First-principles data

At the r2SCAN+D3(BJ) level, a neutral yttrium monovacancy (VY) (site 1 of 2) in ClH₂I₃Y₂ in P3m1, trigonal (32 atoms per supercell) shows an average nearest-neighbor outward relaxation at the defect site of 0.335 angstrom and a largest atomic shift in the host crystal of 0.336 angstrom. According to r²SCAN, a neutral Y vacancy in YZn3P3 in P63/mmc (42-atom cell) has an average nearest-neighbor outward relaxation at the defect site of 0.040 angstrom and a largest atomic shift in the host crystal of 0.527 angstrom. According to r²SCAN, a neutral oxygen monovacancy (VO) (next to 4 Cu) in Cu₅O₈Zn in F-43m, cubic (28 atoms per supercell) has an average nearest-neighbor outward relaxation at the defect site of 0.133 angstrom and a largest atomic shift in the host crystal of 0.472 angstrom. According to r²SCAN, a neutral N vacancy (next to 2 Ru) in La2RuN3 in Immm (30-atom cell) has an average nearest-neighbor outward relaxation at the defect site of 0.148 angstrom and a largest atomic shift in the host crystal of 0.260 angstrom. At the r²SCAN level, a neutral lutetium monovacancy (VLu) in LuO₂Rb in P6₃/mmc, hexagonal (32 atoms per supercell) shows an average nearest-neighbor outward relaxation at the defect site of 0.273 angstrom and a largest atomic shift in the host crystal of 0.276 angstrom. At the r²SCAN level, a neutral phosphorus monovacancy (VP) in CaPPt in P-3m1, trigonal (54 atoms per supercell) shows an average nearest-neighbor outward relaxation at the defect site of -0.673 angstrom and a largest atomic shift in the host crystal of 0.673 angstrom. According to r²SCAN, a neutral Se vacancy (site 1 of 2) in Sc4GeSe3 in I4/mmm (32-atom cell) has an average nearest-neighbor outward relaxation at the defect site of 0.003 angstrom and a largest atomic shift in the host crystal of 0.030 angstrom. At the r²SCAN level, neutral yttrium on the strontium site (YSr) in In₄SrY₃ in P4/mmm, tetragonal (32 atoms per supercell) shows an average nearest-neighbor outward relaxation at the defect site of -0.068 angstrom and a largest atomic shift in the host crystal of 0.068 angstrom. According to r²SCAN, a neutral chlorine monovacancy (VCl) (site 1 of 2) in AgCl₆LiPb₂ in R3, rhombohedral (40 atoms per supercell) has an average nearest-neighbor outward relaxation at the defect site of -0.194 angstrom and a largest atomic shift in the host crystal of 1.006 angstrom. At the r²SCAN level, a neutral Ge vacancy in TiRuFeGe in F-43m (32-atom cell) (remark: doubtful) shows an average nearest-neighbor outward relaxation at the defect site of -0.053 angstrom and a largest atomic shift in the host crystal of 0.071 angstrom. At the r²SCAN level, a neutral Si vacancy in BaSi2 in P4332 (48-atom cell) shows an average nearest-neighbor outward relaxation at the defect site of 0.079 angstrom and a largest atomic shift in the host crystal of 0.577 angstrom. According to r²SCAN, neutral rhodium on the aluminum site (RhAl) in Al₃CoCuHf₃Rh in P-6, hexagonal (27 atoms per supercell) has an average nearest-neighbor outward relaxation at the defect site of 0.142 angstrom and a largest atomic shift in the host crystal of 0.203 angstrom. At the r²SCAN level, a neutral silicon monovacancy (VSi) (site 5 of 5) in C₈Si₅Ti₃ in Pm, monoclinic (32 atoms per supercell) (remark: doubtful: the cell, or its vacuum, may be too small for this result) shows an average nearest-neighbor outward relaxation at the defect site of 0.459 angstrom and a largest atomic shift in the host crystal of 0.532 angstrom. According to r²SCAN, neutral iridium on the manganese site (IrMn) in Hf₃Ir₂Mn in P4/mmm, tetragonal (24 atoms per supercell) has an average nearest-neighbor outward relaxation at the defect site of 0.044 angstrom and a largest atomic shift in the host crystal of 0.045 angstrom. At the r²SCAN level, a neutral tungsten monovacancy (VW) in BaCoO₆SrW in F-43m, cubic (40 atoms per supercell) (remark: not the ground state) shows an average nearest-neighbor outward relaxation at the defect site of 0.352 angstrom and a largest atomic shift in the host crystal of 0.354 angstrom. According to r²SCAN, neutral nickel on the ruthenium site (NiRu) in Al₄NiPt₂Ru in I4/mmm, tetragonal (32 atoms per supercell) has an average nearest-neighbor outward relaxation at the defect site of 0.001 angstrom and a largest atomic shift in the host crystal of 0.116 angstrom. According to r2SCAN+D3(BJ), a neutral I-on-Br antisite (site 2 of 3) in Zr2IBr5 in Amm2 (32-atom cell) has an average nearest-neighbor outward relaxation at the defect site of 0.028 angstrom and a largest atomic shift in the host crystal of 0.123 angstrom. At the r²SCAN level, a neutral iridium monovacancy (VIr) in In₂IrMg₄Pd in P-6m2, hexagonal (32 atoms per supercell) shows an average nearest-neighbor outward relaxation at the defect site of 0.056 angstrom and a largest atomic shift in the host crystal of 0.163 angstrom. At the GGA-PBEsol level, neutral iron on the gallium site (FeGa) (next to 4 Fe and 8 Rh) in AuFeGa₂Rh₄ in P4/mmm, tetragonal (32 atoms per supercell) shows an average nearest-neighbor outward relaxation at the defect site of -0.009 angstrom and a largest atomic shift in the host crystal of 0.013 angstrom. At the r²SCAN level, a neutral tantalum monovacancy (VTa) (6-fold site) in N₃Ta₂W in P3, trigonal (36 atoms per supercell) shows an average nearest-neighbor outward relaxation at the defect site of 0.056 angstrom and a largest atomic shift in the host crystal of 0.124 angstrom. According to r2SCAN+D3(BJ), a neutral tin monovacancy (VSn) (site 3 of 3) in S₆Se₂Sn₃Ti in P3m1, trigonal (36 atoms per supercell) has an average nearest-neighbor outward relaxation at the defect site of -0.230 angstrom and a largest atomic shift in the host crystal of 0.675 angstrom. At the r²SCAN level, neutral iron on the chromium site (FeCr) in CCrFe₂Ga in P4/mmm, tetragonal (30 atoms per supercell) shows an average nearest-neighbor outward relaxation at the defect site of -0.062 angstrom and a largest atomic shift in the host crystal of 0.080 angstrom. At the r²SCAN level, neutral carbon on the silicon site (C(Si)) in AuC₂SiV₄ in P-6m2, hexagonal (32 atoms per supercell) shows an average nearest-neighbor outward relaxation at the defect site of -0.171 angstrom and a largest atomic shift in the host crystal of 0.181 angstrom. At the r²SCAN level, a neutral Mg-on-Ca antisite (site 2 of 2) in Ca4Mg3H14 in P31m (63-atom cell) shows an average nearest-neighbor outward relaxation at the defect site of -0.079 angstrom and a largest atomic shift in the host crystal of 0.212 angstrom.